Calculated properties

formula & symmetry & theory & reflectance (λ = 450 nm) [%] & reflectance (λ = 550 nm) [%] & reflectance (λ = 633 nm) [%] & reflectance (λ = 650 nm) [%] \\
\hline
AlCuTm & P$\bar{6}$2m, #189 & r²SCAN & 55 & 54 & 54 & 55 \\
Pd$_{7}$Ca$_{3}$As$_{4}$ & C2/m, #12 & r²SCAN & 41 & 45 & 46 & 47 \\
AuCu$_{3}$ & P6$_{3}$/mmc, #194 & r²SCAN & 59 & 67 & 69 & 69 \\
Heusler Ni2NbGa & Fm-3m & r²SCAN & 48 & 49 & 48 & 48 \\
Zn$_{2}$Ta$_{3}$N & P4$_{1}$32, #213 & r²SCAN & 50 & 55 & 55 & 55 \\
Al$_{6}$NiSi$_{2}$ & P$\bar{6}$2m, #189 & r²SCAN & 70 & 67 & 66 & 66 \\
Au$_{8}$CuSi$_{2}$ & Immm, #71 & r²SCAN & 61 & 67 & 69 & 69 \\
Pd$_{3}$La$_{2}$Si$_{5}$ & Ibam, #72 & r²SCAN & 47 & 49 & 50 & 50 \\
RuMoTi$_{6}$ & I4/mmm, #139 & r²SCAN & 53 & 56 & 56 & 55 \\
Rh$_{2}$RuYB & P4/mmm, #123 & r²SCAN & 58 & 50 & 47 & 46 \\
ordered Zr$_{0.5}$Ti$_{0.5}$Mn & P4/mmm, #123 & r²SCAN & 42 & 41 & 45 & 47 \\
Sc$_{4}$GeCAs & I4mm, #107 & r²SCAN & 40 & 44 & 42 & 41 \\
CuIr$_{3}$Ti$_{4}$ & Fmmm, #69 & r²SCAN & 46 & 48 & 53 & 54 \\
IrNi$_{2}$Ta & Cmcm, #63 & r²SCAN & 62 & 60 & 60 & 60 \\
IrZn3 & I4/mmm & r²SCAN & 41 & 41 & 45 & 47 \\
SnGa$_{3}$Sc$_{4}$ & Imm2, #44 & r²SCAN & 41 & 44 & 52 & 52 \\